First-principles data

Q: What does MACE-MPA-0 (machine-learned potential) give for RbSbS₂ (P-1)?
A: The bulk modulus is 14 GPa.

Task: estimate the EAM (force field) result for Au₃Ag₂ (I4/mmm).
Answer: lowest optical phonon at the zone centre (negative if imaginary) 46.90 cm⁻¹

Q: What does DFT-PBEsol give for ordered K₀.₄Li₀.₆Br (C2/m)?
A: The formation energy is -1.73 eV per atom.

Task: estimate the DFT-r2SCAN result for a Ti₂AgAl₃(11-20) slab (P3m1) (5.8 Å thick film).
Answer: density of states within about 0.2 eV of the Fermi level 0.749 states/eV per atom

Task: estimate the DFT-r2SCAN result for the (101) surface of TiBi2 (I4/mcm) (8.9 Å film).
Answer: density of states within about 0.2 eV of the Fermi level 0.681 states/eV per atom

Task: estimate the optPBE-vdW result for a neutral Au antisite on the Ti site in TiPd₄Au₃ (I4/mmm) (32-atom supercell).
Answer: density of states within about 0.4 eV of the Fermi level 0.498 states/eV per atom

Task: estimate the DFT-r2SCAN result for an Au-for-Pb substitution in RbPbAs (P6₃mc) (1 of 8 replaced) (remark: doubtful: the moment doesn't fit the electron count, so bands are partly filled on this k-mesh).
Answer: net spin moment of the cell 0.556 μB and largest spin moment on one atom 0.085 μB

Task: estimate the SCAN+rVV10 result for SbP₅ (Cm).
Answer: calculated gap between filled and empty levels 0.000 eV

Task: estimate the DFT-r2SCAN result for a neutral Mg antisite on the Sb site in Mg₂Pt₅Sb (Pbam) (32-atom supercell).
Answer: mean outward shift of the defect site's first shell of neighbours -0.032 Å and largest shift of a host atom 0.070 Å

Task: estimate the r²SCAN+D4 result for a Ba-for-Cs substitution in CsCl₂ (I4/mmm) (1 of 10 replaced) (remark: doubtful: the cell's symmetry or starting geometry may have kept it from a lower structure).
Answer: substitution energy -2.87 eV

Q: What does DFT-r2SCAN give for a neutral Au antisite on the Sn site in Sr₃Au₂Sn₂ (C2/m) (28-atom supercell, elemental reference states)?
A: The formation energy is 0.12 eV.

Task: estimate the DFT-r2SCAN result for ordered In₀.₈Ga₀.₂As (I-4) (remark: doubtful: the gap is so narrow that the bands may be inverted).
Answer: mean electron effective mass 0.01 electron masses